{"compound": "InGa₆AlN₈", "space_group": "P-42m, tetragonal", "system": "neutral vacancy on the Ga sublattice (VGa) (site 2 of 3), relative to the pure elements, supercell of 32 atoms", "method": "DFT-PBE", "formation energy E_f [eV]": 6.9}
{"compound": "Ge7C", "space_group": "P3m1", "system": "neutral C vacancy, 32-atom cell, C-rich", "method": "DFT-PBEsol", "remark": "doubtful", "formation energy E_f [eV]": -2.2}
{"compound": "In₃GaTeSe₃", "space_group": "P3m1, trigonal", "method": "r2SCAN+D3(BJ)", "lattice parameter along the a axis [Å]": 4.030, "lattice parameter c [Å]": 16.95}
{"compound": "Ta₂Mo₂S₅Te₃", "space_group": "Cm, monoclinic", "system": "Cl atom occupying a S lattice site (ClS) (site 3 of 5), site fraction 1/10", "method": "r2SCAN+SOC", "remark": "doubtful", "density of states within about 0.4 eV of the Fermi energy [states/eV per atom]": 0.339}
{"compound": "BaSi", "system": "(100) surface slab, t ≈ 7 Å, outermost Ba atoms replaced with La", "method": "vdW-DF-cx", "vacuum work function [eV]": 3.0}
{"compound": "MoNiSi(110) surface", "space_group": "F-43m, cubic", "system": "7.9-Å-thick slab", "method": "DFT-r2SCAN", "computed VBM–CBM gap [eV]": 0.0}
{"compound": "Si₉C₈N", "space_group": "Cm, monoclinic", "system": "near configuration", "method": "DFT-PBE", "computed widest DOS gap near the Fermi level E_F [eV]": 2.294, "computed ε(lowest unoccupied) − ε(highest occupied) [eV]": 0.000}
{"compound": "TaNbB₂(010) surface", "space_group": "Amm2, orthorhombic", "system": "9.8-Å-thick slab", "method": "DFT (LDA)", "density of states within about 0.2 eV of the Fermi energy [states/eV per atom]": 0.502}